DFT results

r²SCAN on HSE06 geometries predicts that a F–S defect pair (F_{O}–S_{O}) in monoclinic HfO2 (charge 0, spin 1/2, on the O site with 3 Hf at a mean 2.08 Å and the O site with 3 Hf at a mean 2.08 Å, about C1 symmetry, nucleus: F with 3 Hf at 2.14 to 2.30 Å, part of the defect, 2.3 Å from the atom with the most spin) (remark: this charge is never the stable one) has an atomic spin population (Voronoi partitioning) of 0.043 electrons.